First-principles data

formula; symmetry; case; functional; remark; result
SiC; P63mc; In on Si's site at the C core of the basal 30° Shockley partial, 4H polytype, Burgers vector 1/3⟨1-100⟩, line along ⟨11-20⟩, glide plane (0001), core structure: glide set, with its core atoms paired along the line, one defect per 12.3 Å of line; DFT (r2SCAN); -; "distance from In to its nearest atom (in the bulk, charge -1) 2.12 Å; Löwdin charge of In (in the bulk, charge -1) 0.66 e"
gas-phase reaction Si(NHtBu)(NMe2)3 → Si(NH2)(NMe2)3 + Me2C=CH2; -; -; ωB97M-V//PBE0-D3(BJ); not checked against measurements; "activation enthalpy at 298 K (one step) 292.8 kJ/mol; Gibbs energy of activation at 298 K and 1 bar (one step) 292 kJ/mol; Gibbs energy of activation at 500 K and 1 bar (one step) 293 kJ/mol; Gibbs energy of activation at 700 K and 1 bar (one step) 293 kJ/mol"